With r2SCAN+rVV10, we obtain for Ti-alloyed polar Pca2₁ ZrO2 with Ti on 6.25% of cation sites (film orientation (001), biaxial strain 0%, one Zr30Ti2O64 SQS, switching path: uniform, polar ↔ spacer layer swap) a volume per cation site at the transition state of 33.72 Å³ and a calculated bandgap energy (at the transition state) of 3.61 eV.